Compound, Space group, System, Theory, Remark, Eb (positive if bound) [eV]
Cu, Fm-3m, "Rh-H pair (Rh on Cu's site and interstitial H), 108-site supercell, 4.00 Å apart, sharing 1 host neighbour, H beside 6 Cu", RPBE on rescaled r2SCAN geometries, not checked against measurements, 0.037
cubic Mo, "Im-3m, cubic", "substitutional Cu-S pair (both on Mo sites), separated by 3.06 Å, their lattice sites by 3.15 Å, 4 host atoms adjacent to both, 108-site supercell", PBEsol on rescaled r2SCAN geometries, the same calculation in r2SCAN missed its lab check on indium's pairs in Cu and Ag, 0.278
hexagonal Ru, "P63/mmc, hexagonal", "complex of an interstitial H atom and a substitutional S_Ru defect, separated by 4.29 Å, 1 host atom adjacent to both, 6 Ru around H, 96-site supercell", RPBE on rescaled r2SCAN geometries, not checked against measurements, -0.001